First-principles data

Calculations on a surface Ge atom (bonded to 3 Ge, and to N of the adsorbate; 0.5 Å below the adsorbate-free surface's top heavy atom) beside the adsorbed product of the step ZrCp(NMe2)3 → Zr(C5H5)(NMe2)2* + NMe2* on bare Ge(100) p(2×2) surface with tilted dimers (adsorbed at an areal density of 0.78/nm²) with r²SCAN+rVV10 (remark: the product may have lower forms) yield a shortest bond length Ge-Ge of 2.49 Å, a longest bond length Ge-Ge of 2.56 Å and a bond length Ge-N (to the adsorbate) of 2.01 Å.